First-principles data

The reaction N-H* + Mn(EtCp)2 → N-Mn(EtCp)* + EtCpH (first ligand exchange) on β-Si3N4(0001) with 6.0 NH2 and 6.0 NH per nm² (1.50 nm² cell) was studied in r2SCAN+rVV10, where its TS distance between the H and C atoms that become bonded equals 1.29 angstrom, its TS distance between the Mn and N atoms that become bonded equals 2.05 angstrom, its transition-state interatomic distance of the N–H bond broken in the reaction equals 1.56 angstrom, its TS bond length r(Mn–C), shortest of 5 bonds broken in the reaction equals 2.43 angstrom, its length of the longest of 5 scissile Mn–C bonds in the TS geometry equals 3.02 angstrom and its lower limit of the transition-state imaginary frequency equals 790 cm⁻¹.

Within r2SCAN+rVV10, the reaction O-H* + (O)2GaMe* → (O)3Ga* + CH4 (later ligand exchange; following O-H* + GaMe3 → O-GaMe2* + CH4 and then O-H* + O-GaMe2* → (O)2GaMe* + CH4; the grafted Ga is bonded to two O and one OH of the surface) on α-Al2O3(0001) hydroxylated to 15.3 bridging OH/nm² (1.37 nm² surface cell) is found to have a saddle-point distance R(H···C) of the bond formed in the reaction of 1.40 angstrom, a saddle-point distance R(O···H) of the bond broken in the reaction of 1.28 angstrom, a saddle-point distance R(Ga···C) of the bond broken in the reaction of 2.20 angstrom and a lower limit of the transition-state imaginary vibrational frequency of 1381 cm⁻¹.

The reaction NH3(g) + C2H5* → NH2* + C2H6(g) (exchange with a surface group; the molecule's H atom bonds to the surface group's C atom, and the rest of the molecule stays on the surface) at a surface Ga atom on otherwise unpassivated GaN(10-10) surface (H bonded to a neighbouring N, A = 1.32 nm² per cell) was studied in r2SCAN+rVV10, where its TS distance between the H and C atoms that become bonded equals 1.27 angstrom, its transition-state interatomic distance of the N–H bond broken in the reaction equals 1.56 angstrom, its transition-state interatomic distance of the Ga–C bond broken in the reaction equals 2.24 angstrom and its lower limit of the transition-state imaginary frequency equals 843 cm⁻¹.

Within r2SCAN+rVV10, the reaction NH3(g) + CH3* → NH2* + CH4(g) (exchange with a surface group; the molecule's H atom bonds to the surface group's C atom, and the rest of the molecule stays on the surface) at a surface In atom next to N on otherwise clean GaN(10-10) (a neighbouring N bears H, 1.32 nm² cell) is found to have a TS distance between the H and C atoms that become bonded of 1.27 angstrom, a transition-state interatomic distance of the N–H bond broken in the reaction of 1.57 angstrom, a transition-state interatomic distance of the In–C bond broken in the reaction of 2.39 angstrom and a lower limit of the transition-state imaginary frequency of 845 cm⁻¹.